Calculated properties

Formula	Symmetry	Functional	Remark	Energy of mixing from ZnS and ZnO in the F-43m structure [meV/atom]
tetragonal Zn$_2$SO	P$\bar{4}$m2	r²SCAN	doubtful: the cell and its end members may not have kept one structure	107.1
Zn4S3O	P-43m	PET-OMAD-S (machine-learned potential)	-	63.75